DFT results

formula & theory & result \\
\hline
tetragonal Mn3Ga(001) on top of cubic MgSe(100) & r2SCAN+rVV10 & minimum atom–atom distance between film and substrate 2.85 Å; dipole potential step across the interface 1.34 eV \\
fcc Pt(100) on top of kesterite Cu2ZnGeTe4(001) & r2SCAN+rVV10 & minimum atom–atom distance between film and substrate 2.48 Å; dipole potential step across the interface 0.61 eV \\
Fddd TiGe2(010) on C2/c SnNb2O6(001) & r2SCAN+rVV10 & minimum atom–atom distance between film and substrate 1.91 Å; dipole potential step across the interface -0.10 eV \\
α-Li3N(10-10) on top of rhombohedral LaAlO3(01-12) & r2SCAN+rVV10 & minimum atom–atom distance between film and substrate 1.83 Å \\